Relaxed structures from a DFT study of Zr on B's site at the coherent twin boundary on (111) in BAs (F-43m); a rotation twin

They can include metastable forms, forms that only their symmetry keeps from distorting, and reference structures, such as a clean host or a free molecule. Many lattices were held, and may come from another functional. Learned potentials proposed many of the starting structures, and made any amorphous part.

A periodic cell with the fault and a point defect at one site (144 As, 143 B and 1 Zr atoms, charge +1), relaxed in r2SCAN:
288
Lattice="10.1538 -5.8623 0 0 11.7246 0 0 0 33.2042" pbc="T T T"
As 8.397 -2.915 1.951
As 3.379 -0.013 2.014
As 6.748 -0.002 2.029
As 10.136 -0.015 2.027
As 1.68 2.93 2.015
As 8.438 2.916 2.032
As 3.374 5.842 2.029
As 6.745 5.847 2.032
As 10.135 5.85 2.011
As 1.676 8.726 1.951
As 5.057 8.782 2.027
As 5.036 2.906 2.051
B 10.089 -3.871 2.585
B 1.693 10.671 2.584
B 5.065 -0.99 2.728
B 8.438 -0.976 2.719
B 6.74 1.948 2.737
B 10.134 1.939 2.714
B 1.677 4.879 2.728
B 5.059 4.86 2.737
B 8.449 4.876 2.707
B 3.375 7.793 2.719
B 6.748 7.805 2.714
B 3.336 1.924 2.768
As 9.894 -3.605 4.582
As 1.827 10.367 4.581
As 5.086 -0.982 4.807
As 8.415 -0.911 4.808
As 10.131 1.918 4.797
As 6.725 1.961 4.814
As 5.061 4.84 4.814
As 1.694 4.892 4.808
As 8.459 4.882 4.777
As 3.42 7.74 4.808
As 6.728 7.811 4.798
As 3.23 1.862 4.869
B 8.426 -4.848 5.475
B 6.77 -1.953 5.51
B 10.109 -1.817 5.512
B 5.019 0.973 5.518
B 8.414 1.008 5.506
B 3.354 3.855 5.518
B 6.761 3.902 5.514
B 1.696 6.836 5.51
B 5.082 6.78 5.506
B 0.017 9.719 5.475
B 3.483 9.66 5.512
Zr 0.881 0.506 5.818
As 8.49 -4.847 7.593
As 3.415 -1.954 7.595
As 6.788 -1.937 7.586
As 5.111 0.986 7.598
As 8.483 0.996 7.581
As 0.017 3.931 7.595
As 3.412 3.929 7.598
As 6.789 3.917 7.584
As 1.719 6.842 7.586
As 5.106 6.845 7.581
As 0.05 9.772 7.592
As 1.861 1.072 7.96
B 5.108 -2.927 8.286
B 8.484 -2.899 8.291
B 0.051 0.027 8.339
B 6.802 0.018 8.288
B 5.099 2.941 8.294
B 8.48 2.95 8.279
B 0.021 5.883 8.286
B 3.419 5.877 8.288
B 6.797 5.866 8.279
B 1.734 8.793 8.291
B 3.5 -0.027 8.395
B 1.729 3.041 8.395
As 5.109 -2.924 10.385
As 8.491 -2.914 10.389
As 0.026 0.012 10.425
As 6.804 0.014 10.386
As 5.102 2.942 10.392
As 8.489 2.947 10.379
As 0.026 5.883 10.385
As 3.417 5.88 10.386
As 6.799 5.874 10.379
As 1.725 8.806 10.389
As 3.452 -0.011 10.464
As 1.719 2.991 10.465
B 8.483 -4.868 11.084
B 3.421 -1.963 11.11
B 6.797 -1.94 11.08
B 1.732 0.997 11.104
B 5.127 0.993 11.11
B 8.491 0.994 11.078
B 0.012 3.94 11.11
B 3.427 3.939 11.11
B 6.796 3.921 11.077
B 1.721 6.853 11.08
B 5.108 6.852 11.078
B 0.028 9.776 11.084
As 6.796 3.921 13.15
As 8.485 -4.872 13.154
As 3.411 -1.955 13.169
As 6.793 -1.942 13.151
As 1.72 0.991 13.168
As 5.112 0.993 13.169
As 8.486 0.992 13.15
As 0.015 3.928 13.169
As 3.418 3.927 13.169
As 5.104 6.85 13.15
As 1.718 6.85 13.151
As 0.026 9.78 13.154
B 6.792 -3.895 13.839
B 1.717 -0.969 13.843
B 5.102 -0.967 13.843
B 8.479 -0.96 13.846
B 0.021 1.968 13.842
B 3.415 1.969 13.846
B 6.799 1.97 13.846
B 1.716 4.899 13.843
B 5.108 4.9 13.846
B 8.486 4.897 13.836
B 0.025 7.826 13.839
B 3.41 7.819 13.846
As 6.789 -3.898 15.909
As 1.711 -0.969 15.911
As 5.097 -0.969 15.912
As 8.477 -0.965 15.913
As 0.018 1.964 15.911
As 3.406 1.964 15.914
As 6.792 1.966 15.914
As 1.711 4.896 15.912
As 5.1 4.896 15.914
As 8.481 4.895 15.908
As 0.02 7.826 15.909
As 3.405 7.821 15.914
B 5.095 -2.924 16.597
B 8.478 -2.921 16.596
B 0.018 0.008 16.596
B 3.403 0.008 16.596
B 6.786 0.01 16.6
B 1.71 2.94 16.596
B 5.097 2.941 16.598
B 8.482 2.941 16.597
B 0.017 5.872 16.597
B 3.404 5.869 16.6
B 6.789 5.872 16.597
B 1.711 8.8 16.596
As 5.09 -2.925 18.666
As 8.474 -2.925 18.665
As 0.013 0.006 18.665
As 3.397 0.006 18.665
As 6.782 0.007 18.667
As 1.705 2.937 18.665
As 5.09 2.938 18.667
As 8.476 2.938 18.666
As 0.013 5.869 18.666
As 3.398 5.868 18.667
As 6.783 5.869 18.666
As 1.705 8.799 18.666
B 8.474 -4.879 19.352
B 3.396 -1.949 19.351
B 6.781 -1.949 19.352
B 1.704 0.982 19.351
B 5.088 0.983 19.352
B 8.473 0.983 19.352
B 0.012 3.914 19.351
B 3.396 3.913 19.352
B 6.782 3.914 19.352
B 1.704 6.845 19.352
B 5.089 6.845 19.352
B 0.012 9.776 19.352
As 8.468 -4.882 21.42
As 3.391 -1.951 21.42
As 6.776 -1.951 21.42
As 1.699 0.98 21.42
As 5.083 0.98 21.42
As 8.468 0.98 21.42
As 0.006 3.911 21.42
As 3.391 3.911 21.42
As 6.776 3.911 21.42
As 1.698 6.842 21.42
As 5.084 6.842 21.42
As 0.006 9.774 21.42
B 6.775 -3.906 22.106
B 1.697 -0.975 22.106
B 5.082 -0.975 22.106
B 8.467 -0.975 22.106
B 0.005 1.956 22.106
B 3.39 1.956 22.105
B 6.774 1.957 22.106
B 1.697 4.887 22.106
B 5.082 4.887 22.106
B 8.467 4.888 22.106
B 0.005 7.819 22.106
B 3.39 7.818 22.106
As 6.769 -3.909 24.173
As 1.692 -0.977 24.173
As 5.077 -0.978 24.173
As 8.461 -0.978 24.173
As -0.001 1.953 24.173
As 3.384 1.953 24.172
As 6.769 1.954 24.173
As 1.692 4.884 24.173
As 5.077 4.884 24.173
As 8.461 4.885 24.173
As 0 7.816 24.173
As 3.384 7.816 24.173
B 8.46 -2.932 24.862
B 3.383 -0.001 24.86
B 6.768 -0.001 24.86
B 10.152 -0.001 24.861
B 1.691 2.929 24.86
B 5.075 2.93 24.861
B 8.46 2.93 24.861
B 3.384 5.861 24.861
B 6.768 5.861 24.861
B 10.152 5.861 24.862
B 1.691 8.792 24.861
B 5.076 8.792 24.86
As 3.376 -0.004 26.948
As 6.762 -0.003 26.95
As 10.147 -0.005 26.95
As 1.685 2.924 26.948
As 3.378 5.857 26.95
As 5.069 8.789 26.949
As 8.454 -2.936 26.952
As 5.07 2.927 26.952
As 8.454 2.926 26.951
As 6.762 5.858 26.951
As 10.145 5.857 26.952
As 1.685 8.789 26.951
B 10.146 -3.914 27.644
B 5.066 -0.98 27.638
B 8.453 -0.981 27.643
B 3.377 1.949 27.643
B 6.762 1.95 27.645
B 10.146 1.948 27.643
B 1.685 4.876 27.638
B 5.07 4.88 27.645
B 8.452 4.879 27.644
B 3.377 7.811 27.643
B 6.76 7.811 27.643
B 1.684 10.743 27.644
As 10.14 -3.917 29.71
As 5.059 -0.981 29.699
As 8.447 -0.983 29.707
As 3.373 1.946 29.709
As 6.757 1.947 29.71
As 10.142 1.943 29.707
As 1.681 4.871 29.699
As 5.066 4.877 29.711
As 8.446 4.875 29.709
As 3.373 7.806 29.707
As 6.755 7.81 29.707
As 1.679 10.739 29.709
B 6.746 -1.955 30.382
B 10.141 -1.962 30.392
B 1.68 0.969 30.398
B 5.064 0.97 30.396
B 8.448 0.969 30.399
B 3.373 3.899 30.396
B 6.754 3.898 30.404
B 10.138 3.898 30.394
B 1.68 6.819 30.382
B 5.064 6.831 30.399
B 8.446 6.829 30.394
B 3.372 9.761 30.392
As 6.735 -1.953 32.443
As 1.677 6.806 32.443
As 10.133 -1.964 32.459
As 1.678 0.968 32.467
As 5.06 0.969 32.465
As 8.445 0.966 32.47
As 3.371 3.896 32.465
As 6.747 3.894 32.478
As 10.134 3.891 32.461
As 5.06 6.828 32.47
As 8.438 6.829 32.461
As 3.367 9.755 32.459
B 8.416 -2.926 33.109
B 10.136 5.851 33.147
B 1.675 8.75 33.109
B 3.373 -0.013 33.15
B 6.749 -0.006 33.158
B 10.137 -0.014 33.156
B 1.677 2.925 33.151
B 5.052 2.915 33.174
B 8.442 2.919 33.162
B 3.37 5.846 33.158
B 6.75 5.849 33.163
B 5.058 8.783 33.156

A periodic cell with the fault and a point defect at one site (144 As, 143 B and 1 Zr atoms, charge +1), relaxed in r2SCAN:
288
Lattice="10.1538 -5.8623 0 0 11.7246 0 0 0 33.2042" pbc="T T T"
As 5.076 -2.93 2.05
As 8.462 -2.932 2.05
As 8.46 2.931 2.05
As 0 5.862 2.05
As 6.768 5.862 2.05
As 1.692 8.795 2.05
As 10.153 -5.863 2.052
As 3.384 0 2.051
As 6.769 0 2.052
As 1.692 2.931 2.051
As 5.076 2.931 2.051
As 3.384 5.863 2.052
B 6.769 -3.908 2.737
B 1.692 -0.976 2.742
B 5.076 -0.976 2.742
B 8.463 -0.978 2.741
B 0 1.954 2.742
B 3.384 1.954 2.743
B 6.768 1.954 2.742
B 1.693 4.885 2.742
B 5.076 4.885 2.742
B 8.459 4.884 2.741
B 0 7.817 2.738
B 3.384 7.819 2.741
As 6.769 -3.908 4.807
As 1.691 -0.976 4.815
As 5.077 -0.976 4.815
As 8.463 -0.978 4.813
As 0 1.954 4.815
As 3.384 1.954 4.816
As 6.768 1.954 4.815
As 1.693 4.886 4.815
As 5.075 4.886 4.815
As 8.459 4.884 4.814
As -0.001 7.817 4.807
As 3.384 7.819 4.814
B 6.77 -1.956 5.5
B 3.384 -1.95 5.507
B 1.693 0.978 5.509
B 5.076 0.978 5.509
B 8.463 0.977 5.5
B 0.003 3.907 5.506
B 3.384 3.908 5.509
B 6.765 3.907 5.507
B 10.152 3.907 5.5
B 1.691 6.842 5.5
B 5.078 6.842 5.5
B 8.459 6.84 5.5
As 3.384 -1.953 7.581
As 6.772 -1.958 7.568
As 1.688 0.975 7.583
As 5.08 0.975 7.584
As 8.466 0.977 7.568
As 0 3.908 7.58
As 3.384 3.913 7.584
As 6.768 3.908 7.581
As 10.15 3.904 7.568
As 1.69 6.844 7.568
As 5.079 6.844 7.568
As 8.456 6.839 7.568
B 5.079 -2.928 8.267
B 8.462 -2.934 8.268
B 3.384 0.005 8.274
B 6.781 -0.006 8.256
B 1.696 2.929 8.274
B 5.072 2.929 8.274
B 8.46 2.928 8.268
B 0.003 5.863 8.267
B 3.384 5.876 8.257
B 6.765 5.863 8.268
B 10.142 5.856 8.257
B 1.69 8.797 8.268
As 6.801 -0.018 10.341
As 10.122 5.844 10.341
As 3.384 5.9 10.341
As 5.082 -2.929 10.36
As 8.46 -2.936 10.36
As 3.385 -0.026 10.386
As 1.669 2.945 10.386
As 5.099 2.945 10.386
As 8.463 2.926 10.36
As 0.004 5.867 10.36
As 6.765 5.867 10.36
As 1.687 8.796 10.36
B 6.775 -1.965 11.068
B 10.136 -1.944 11.076
B 1.636 0.945 11.067
B 5.133 0.945 11.067
B 8.474 0.977 11.068
B 6.786 3.918 11.077
B 10.147 3.897 11.068
B 3.384 3.974 11.067
B 8.448 6.84 11.068
B 1.685 6.851 11.068
B 5.083 6.851 11.068
B 3.384 9.751 11.076
Zr 3.384 1.954 12.835
As 6.819 -2.013 13.14
As 10.148 -1.95 13.142
As 1.304 0.753 13.15
As 5.464 0.754 13.15
As 8.537 0.963 13.14
As 10.104 3.849 13.14
As 6.776 3.912 13.142
As 8.386 6.826 13.14
As 1.666 6.912 13.14
As 5.103 6.912 13.14
As 3.385 9.763 13.142
As 3.385 4.356 13.15
B 6.769 -3.908 13.844
B 8.467 -0.981 13.84
B 8.455 4.882 13.84
B 0 7.816 13.844
B 3.384 7.824 13.84
B 10.011 -3.897 13.859
B 5.139 -1.106 13.859
B 6.912 1.965 13.859
B 1.611 5.004 13.859
B 5.158 5.004 13.859
B 1.63 10.619 13.859
As 3.385 1.954 15.719
As 6.769 -3.908 15.915
As 10.138 -3.908 15.917
As 5.084 -0.991 15.917
As 8.465 -0.979 15.913
As 6.785 1.955 15.917
As 1.684 4.899 15.917
As 5.086 4.899 15.917
As 8.459 4.883 15.913
As 0 7.816 15.915
As 3.385 7.82 15.913
As 1.685 10.733 15.917
B 3.385 0.022 16.541
B 1.712 2.92 16.541
B 5.058 2.92 16.541
B 8.455 -2.929 16.608
B 6.774 -0.003 16.596
B 10.149 0.005 16.608
B 8.468 2.933 16.608
B 3.385 5.868 16.597
B 6.775 5.867 16.608
B 10.149 5.859 16.597
B 1.691 8.786 16.608
B 5.078 8.786 16.608
As 3.385 0.008 18.632
As 1.7 2.926 18.632
As 5.07 2.926 18.632
As 8.461 -2.931 18.674
As 0.001 -0.001 18.668
As 6.77 -0.001 18.668
As 10.153 0 18.674
As 8.463 2.932 18.674
As 3.385 5.862 18.668
As 6.771 5.862 18.674
As 1.693 8.791 18.674
As 5.077 8.791 18.674
B 3.385 -1.947 19.345
B 1.697 0.979 19.339
B 5.073 0.979 19.339
B 0.007 3.904 19.345
B 3.385 3.903 19.339
B 6.762 3.903 19.345
B 8.463 -4.886 19.359
B 6.769 -1.954 19.359
B 8.46 0.977 19.359
B 1.693 6.838 19.359
B 5.077 6.837 19.359
B 0.001 9.771 19.359
As 8.463 -4.886 21.429
As 6.769 -1.954 21.428
As 3.385 -1.95 21.42
As 1.695 0.978 21.417
As 5.075 0.978 21.416
As 8.461 0.976 21.428
As 0.005 3.905 21.421
As 3.385 3.905 21.417
As 6.765 3.905 21.42
As 1.693 6.838 21.428
As 5.077 6.838 21.428
As 0.001 9.771 21.429
B 6.77 -3.909 22.115
B 1.693 -0.975 22.111
B 5.077 -0.975 22.111
B 8.464 -0.979 22.112
B 0.003 1.952 22.112
B 3.385 1.953 22.11
B 6.767 1.952 22.111
B 1.695 4.882 22.112
B 5.075 4.882 22.111
B 8.459 4.883 22.112
B 0 7.816 22.115
B 3.385 7.818 22.112
As 6.77 -3.909 24.185
As 1.694 -0.977 24.183
As 5.077 -0.976 24.183
As 8.463 -0.979 24.183
As 0.002 1.953 24.183
As 3.385 1.953 24.182
As 6.768 1.953 24.183
As 1.694 4.883 24.183
As 5.077 4.883 24.183
As 8.461 4.884 24.184
As 0 7.816 24.185
As 3.385 7.817 24.183
B 5.077 -2.931 24.873
B 8.463 -2.933 24.874
B 0 -0.001 24.873
B 3.385 0 24.874
B 6.77 -0.001 24.873
B 1.694 2.93 24.874
B 5.076 2.93 24.874
B 8.461 2.93 24.874
B 0.001 5.861 24.874
B 3.385 5.862 24.872
B 6.769 5.861 24.873
B 1.693 8.794 24.873
As 5.077 -2.932 26.967
As 8.462 -2.932 26.967
As 0 -0.001 26.967
As 3.385 0 26.968
As 6.77 -0.001 26.967
As 1.693 2.93 26.968
As 5.077 2.93 26.968
As 8.461 2.93 26.967
As 0 5.861 26.967
As 3.385 5.862 26.967
As 6.769 5.861 26.967
As 1.692 8.793 26.967
B 6.77 -3.909 27.661
B 1.693 -0.978 27.662
B 5.077 -0.978 27.662
B 8.462 -0.978 27.662
B 0.001 1.953 27.662
B 3.385 1.953 27.663
B 6.769 1.953 27.662
B 1.693 4.885 27.662
B 5.077 4.885 27.662
B 8.462 4.884 27.661
B 0 7.816 27.661
B 3.385 7.816 27.661
As 6.769 -3.909 29.73
As 1.692 -0.977 29.731
As 5.077 -0.977 29.73
As 8.461 -0.978 29.731
As 0 1.953 29.731
As 3.384 1.953 29.731
As 6.769 1.953 29.73
As 1.692 4.885 29.73
As 5.076 4.885 29.731
As 8.461 4.885 29.73
As 0 7.816 29.73
As 3.384 7.816 29.73
B 8.461 -4.886 30.42
B 3.385 -1.954 30.42
B 6.769 -1.955 30.42
B 1.692 0.977 30.421
B 5.077 0.976 30.421
B 8.461 0.977 30.42
B 0 3.908 30.42
B 3.384 3.908 30.421
B 6.769 3.908 30.42
B 1.692 6.839 30.42
B 5.077 6.839 30.42
B 0 9.77 30.42
As 8.461 -4.886 32.492
As 3.384 -1.954 32.492
As 6.769 -1.954 32.492
As 1.692 0.977 32.493
As 5.076 0.977 32.493
As 8.461 0.976 32.492
As 0 3.908 32.492
As 3.384 3.908 32.493
As 6.768 3.908 32.491
As 1.692 6.839 32.492
As 5.076 6.839 32.492
As -0.001 9.77 32.492
B 5.076 -2.931 33.182
B 8.462 -2.932 33.182
B -0.001 0 33.183
B 3.384 0 33.183
B 6.769 0 33.183
B 1.692 2.931 33.183
B 5.076 2.931 33.183
B 8.46 2.931 33.182
B 0 5.862 33.182
B 3.384 5.862 33.183
B 6.768 5.862 33.182
B 1.692 8.794 33.182

A periodic cell with the fault and a point defect at one site (144 As, 143 B and 1 Zr atoms, charge +1), relaxed in r2SCAN:
288
Lattice="10.1538 -5.8623 0 0 11.7246 0 0 0 33.2042" pbc="T T T"
As 5.086 -2.929 2.038
As 8.471 -2.928 2.037
As 0.008 0.003 2.04
As 3.392 0.003 2.04
As 6.777 0.003 2.039
As 1.7 2.934 2.04
As 5.084 2.934 2.039
As 8.469 2.935 2.038
As 0.008 5.866 2.038
As 3.392 5.865 2.039
As 6.777 5.864 2.037
As 1.701 8.798 2.037
B 6.781 -3.906 2.721
B 1.701 -0.973 2.728
B 5.085 -0.974 2.727
B 8.471 -0.973 2.725
B 0.009 1.958 2.728
B 3.393 1.958 2.727
B 6.778 1.958 2.726
B 1.7 4.889 2.727
B 5.086 4.889 2.726
B 8.471 4.889 2.727
B 0.009 7.823 2.721
B 3.394 7.82 2.725
As 6.788 -3.904 4.787
As 1.706 -0.97 4.797
As 5.091 -0.972 4.795
As 8.476 -0.97 4.792
As 0.014 1.961 4.797
As 3.398 1.961 4.796
As 6.784 1.962 4.795
As 1.704 4.893 4.795
As 5.091 4.893 4.795
As 8.476 4.893 4.797
As 0.014 7.829 4.786
As 3.399 7.824 4.792
B 8.478 -4.879 5.488
B 6.786 -1.953 5.474
B 3.399 -1.948 5.483
B 1.707 0.985 5.485
B 5.092 0.984 5.482
B 8.482 0.989 5.474
B 0.013 3.916 5.483
B 3.398 3.917 5.482
B 6.785 3.916 5.484
B 1.702 6.852 5.474
B 5.098 6.85 5.474
B 0.014 9.781 5.488
As 6.793 -1.955 7.537
As 5.1 0.981 7.548
As 8.493 0.991 7.537
As 3.4 3.926 7.548
As 1.704 6.86 7.537
As 5.105 6.859 7.537
As 8.484 -4.878 7.56
As 3.401 -1.946 7.552
As 1.71 0.987 7.552
As 0.015 3.918 7.552
As 6.789 3.92 7.553
As 0.018 9.787 7.56
B 5.098 -2.917 8.242
B 8.481 -2.926 8.247
B 3.401 0.006 8.238
B 6.814 -0.003 8.199
B 1.706 2.943 8.238
B 5.096 2.942 8.234
B 8.481 2.943 8.247
B 0.023 5.873 8.242
B 3.404 5.902 8.199
B 6.789 5.874 8.247
B 1.707 8.808 8.247
B 0.025 0.014 8.263
As 5.1 -2.917 10.339
As 8.484 -2.93 10.343
As 3.4 0.001 10.329
As 6.836 -0.016 10.266
As 1.701 2.945 10.329
As 5.096 2.943 10.326
As 8.486 2.947 10.343
As 0.024 5.876 10.339
As 3.404 5.929 10.266
As 6.795 5.877 10.343
As 1.704 8.813 10.343
As 0.043 0.025 10.366
B 5.142 0.941 10.909
B 3.385 3.983 10.909
B 6.796 -1.955 11.038
B 3.403 -1.949 11.043
B 8.485 0.99 11.032
B 0.013 3.922 11.043
B 6.783 3.916 11.024
B 1.705 6.864 11.038
B 5.1 6.855 11.032
B 8.492 -4.88 11.055
B 1.744 1.008 11.089
B 0.019 9.795 11.055
As 5.331 0.68 12.903
As 3.254 4.278 12.903
As 8.508 -4.892 13.128
As 6.819 -2.019 13.121
As 10.148 -1.948 13.119
As 8.505 0.983 13.111
As 6.773 3.911 13.089
As 1.66 6.917 13.121
As 5.103 6.876 13.111
As 0.017 9.815 13.128
As 3.386 9.764 13.119
As 1.851 1.07 13.188
B 5.125 -1.112 13.824
B 8.464 -0.977 13.822
B 1.725 -0.926 13.83
B 6.806 1.916 13.787
B 0.06 1.959 13.83
B 10.151 2.014 13.822
B 5.062 4.937 13.786
B 8.471 4.891 13.826
B 1.598 4.996 13.824
B 3.385 7.82 13.822
B 6.819 7.786 13.822
Zr 4.198 2.425 14.161
As 10.122 -3.916 15.909
As 5.063 -1.002 15.908
As 8.446 -0.993 15.898
As 6.747 1.915 15.905
As 10.129 1.949 15.898
As 1.663 4.888 15.908
As 5.031 4.888 15.905
As 8.444 4.876 15.897
As 3.361 7.813 15.898
As 6.751 7.799 15.899
As 1.669 10.726 15.909
As 3.227 1.864 16.322
B 8.433 -2.946 16.603
B 6.749 -0.032 16.602
B 10.123 -0.005 16.601
B 8.437 2.93 16.593
B 6.755 5.844 16.593
B 3.346 5.863 16.602
B 10.135 5.852 16.602
B 1.664 8.778 16.603
B 5.056 8.772 16.601
B 3.353 -0.118 16.707
B 5.039 2.911 16.656
B 1.574 2.965 16.707
As 8.431 -2.942 18.681
As 6.746 -0.018 18.679
As 10.122 -0.009 18.681
As 5.059 2.922 18.716
As 8.432 2.918 18.673
As 6.742 5.845 18.673
As 10.127 5.848 18.676
As 3.356 5.852 18.679
As 1.666 8.774 18.68
As 5.052 8.772 18.681
As 3.36 -0.07 18.753
As 1.618 2.946 18.753
B 6.74 -1.971 19.369
B 10.094 -1.948 19.412
B 1.66 0.959 19.383
B 5.054 0.951 19.378
B 8.433 0.967 19.366
B 3.35 3.903 19.379
B 6.752 3.899 19.38
B 10.128 3.894 19.363
B 1.662 6.824 19.369
B 5.053 6.822 19.366
B 8.435 6.826 19.363
B 3.359 9.717 19.412
As 6.744 -1.967 21.442
As 5.057 0.963 21.449
As 8.437 0.966 21.441
As 3.362 3.899 21.449
As 6.751 3.898 21.449
As 10.13 3.894 21.437
As 1.669 6.825 21.442
As 5.055 6.824 21.441
As 8.437 6.827 21.437
As 10.114 -1.957 21.467
As 1.665 0.962 21.451
As 3.362 9.738 21.467
B 10.126 -3.919 22.133
B 5.054 -0.994 22.134
B 8.428 -0.983 22.142
B 3.362 1.941 22.129
B 6.749 1.943 22.132
B 10.131 1.942 22.127
B 1.666 4.875 22.134
B 5.057 4.874 22.132
B 8.443 4.875 22.13
B 3.362 7.791 22.142
B 6.747 7.803 22.127
B 1.669 10.73 22.132
As 10.134 -3.919 24.2
As 5.06 -0.988 24.201
As 8.438 -0.984 24.205
As 3.367 1.944 24.198
As 6.753 1.944 24.2
As 10.136 1.944 24.196
As 1.674 4.876 24.201
As 5.06 4.875 24.2
As 8.446 4.876 24.198
As 3.368 7.799 24.205
As 6.752 7.806 24.196
As 1.673 10.735 24.2
B 8.443 -2.94 24.886
B 3.367 -0.011 24.885
B 6.75 -0.008 24.892
B 10.136 -0.009 24.886
B 1.675 2.921 24.885
B 5.061 2.922 24.885
B 8.446 2.922 24.885
B 3.368 5.849 24.892
B 6.754 5.853 24.885
B 10.137 5.852 24.888
B 1.676 8.781 24.886
B 5.06 8.782 24.886
As 8.45 -2.938 26.977
As 3.373 -0.007 26.976
As 6.757 -0.006 26.979
As 10.143 -0.006 26.977
As 1.681 2.924 26.975
As 5.066 2.924 26.976
As 8.451 2.924 26.976
As 3.374 5.853 26.979
As 6.759 5.855 26.976
As 10.143 5.855 26.977
As 1.682 8.785 26.977
As 5.067 8.786 26.977
B 10.144 -3.915 27.668
B 5.067 -0.984 27.668
B 8.452 -0.983 27.668
B 3.375 1.947 27.667
B 6.76 1.948 27.669
B 10.144 1.948 27.668
B 1.682 4.878 27.668
B 5.068 4.878 27.669
B 8.452 4.878 27.668
B 3.375 7.809 27.668
B 6.76 7.809 27.668
B 1.683 10.741 27.668
As 10.149 -3.912 29.733
As 5.072 -0.981 29.733
As 8.457 -0.981 29.733
As 3.38 1.95 29.733
As 6.765 1.95 29.734
As 10.149 1.95 29.733
As 1.688 4.881 29.733
As 5.073 4.881 29.734
As 8.457 4.881 29.733
As 3.38 7.812 29.733
As 6.765 7.812 29.733
As 1.688 10.743 29.733
B 6.766 -1.957 30.419
B 10.151 -1.958 30.419
B 1.689 0.974 30.419
B 5.073 0.974 30.419
B 8.458 0.974 30.419
B 3.381 3.905 30.419
B 6.766 3.905 30.42
B 10.15 3.905 30.419
B 1.689 6.836 30.419
B 5.074 6.836 30.42
B 8.458 6.836 30.419
B 3.381 9.767 30.419
As 8.463 -4.886 32.487
As 3.386 -1.955 32.487
As 6.771 -1.955 32.487
As 1.694 0.976 32.488
As 5.078 0.976 32.488
As 8.463 0.976 32.488
As 0.002 3.908 32.487
As 3.386 3.907 32.488
As 6.77 3.907 32.487
As 1.694 6.839 32.487
As 5.078 6.838 32.488
As 0.001 9.77 32.487
B 5.08 -2.931 33.174
B 8.465 -2.931 33.173
B 0.003 0 33.175
B 3.387 0 33.175
B 6.772 0 33.175
B 1.695 2.931 33.175
B 5.079 2.931 33.175
B 8.464 2.931 33.174
B 0.003 5.862 33.174
B 3.387 5.862 33.175
B 6.772 5.861 33.174
B 1.695 8.794 33.173
